1. aqueous scission of the silicon–oxygen bond in Si(OSiH3)2(OH)-OH (a molecular model for SiO2) by HF in the presence of H3O⁺, 3 additional explicit water molecules, 1 M preassociated etchant, associative pathway: B3LYP-D4/C-PCM (remark: this method missed its lab check) free energy rise between the two structures that determine the ωB97M-V barrier (25 °C) 72.6 kJ/mol
2. amorphous oxide of In and Zn in the atomic ratio 1:3, O atom (bonded to 1 In and 3 Zn; 3.82 Å from the defect) at an O vacancy holding two H (charge +2; as one H on metal and a hydroxyl; the missing O was bonded to 3 In and 1 Zn; nearest metals Zn at 2.1 Å, In at 2.1 Å, In at 2.2 Å, In at 2.7 Å and Zn at 2.8 Å): HSE06 on r2SCAN geometries (remark: such values missed their lab check; a learned potential made the glass) ¹⁷O quadrupolar coupling constant C_Q 2.14 MHz
3. dissociative electron attachment to gas-phase IrH(PF3) forming PF3⁻ and IrH: r2SCAN-D4//ωB97X-D3(BJ) (remark: not checked against measurements; includes a large, rough spin-orbit shift) thermochemical onset at 0 K 2.68 eV
4. cubic cobalt disilicide in Fm-3m, CaF2 prototype, tensile axis ∥ [111], constant hydrostatic P = 8 GPa, other σ_ij relaxed, σ = ε = 0 under pressure alone: DFT (r2SCAN) true tensile stress at 1% strain 2.70 GPa, true tensile stress at 2.5% strain 6.55 GPa, true tensile stress at 5% strain 11.8 GPa, true tensile stress at 7.5% strain 14.9 GPa, true tensile stress at 8.8% strain 15.7 GPa, true tensile stress at 9.4% strain 15.8 GPa